## a (10-13) grain boundary in Ru, second form, with S for its tight atom
r2SCAN results
segregation energy per defect: -1.91 eV
boundary energy: -0.277 J/m²
excess volume: 0.601 Å

## Σ17(334) grain boundary in molybdenum containing an interstitial sulfur impurity at site 3
PET-MAD (a learned potential) results
segregation energy per defect: -2.48 eV
excess volume: 0.484 Å

## S-doped Ir Σ5(210) GB (interstitial site 1)
r2SCAN results
segregation energy per defect: -1.68 eV
boundary energy: -0.00791 J/m²
excess volume: 0.963 Å
specific resistance: 0.8518 fΩ m²

## Σ9(221) boundary in copper with sulfur replacing the host atom at the tightly packed site
PET-MAD (a learned potential, grain ang: 16, relaxed ang: 12) results
segregation energy per defect: 0.19 eV
boundary energy: 1.03 J/m²
excess volume: 0.931 Å